First-principles data

## AlTlSb2 (I-42d), at the lattice parameters of AlTlBi2
DFT-PBEsol results
remark: without LO-TO splitting
highest optical phonon frequency at Γ: 264 cm-1

## YAgAs (P-6m2)
DFT-PBEsol results
remark: without LO-TO splitting
highest optical phonon frequency at Γ: 234 cm-1

## ScSb2Se2S2Br (C2/m), +2% uniaxial strain along [010], other dimensions held
HSE06+D3(BJ) results
remark: without LO-TO splitting
highest optical phonon frequency at Γ: 302 cm-1

## InAl2P2Sb (Cm)
PET-OMat-S (machine-learned potential) results
remark: without LO-TO splitting
highest optical phonon frequency at Γ: 422 cm-1

## KLaSrF6 (P3)
DFT-PBEsol results
remark: without LO-TO splitting
highest optical phonon frequency at Γ: 397 cm-1

## SrLaAu2P2 (P-3m1)
DFT-r2SCAN results
remark: without LO-TO splitting
highest optical phonon frequency at Γ: 243 cm-1

## Au2In2B (Immm)
PET-MAD-S 1.6 (machine-learned potential) results
remark: without LO-TO splitting
highest optical phonon frequency at Γ: 524 cm-1

## Na2PbGeSe4 (Cm), biaxial ε_∥ = +1.5%, (010) plane
DFT-PBEsol results
remark: without LO-TO splitting
highest optical phonon frequency at Γ: 262 cm-1

## Be3ZnSeTe3 (Pm), -1% biaxial strain in the (100) plane
DFT-PBEsol results
remark: without LO-TO splitting
highest optical phonon frequency at Γ: 531 cm-1

## ordered InP0.5Sb0.5 (R3m)
DFT-r2SCAN results
remark: without LO-TO splitting
highest optical phonon frequency at Γ: 310 cm-1

## Ag2Au3Zn (P4/mmm), on the lattice of Ag2Pd3Zn
DFT-r2SCAN results
remark: without LO-TO splitting
highest optical phonon frequency at Γ: 209 cm-1

## TaRuCoAl (P4mm)
DFT-PBEsol results
remark: without LO-TO splitting
highest optical phonon frequency at Γ: 374 cm-1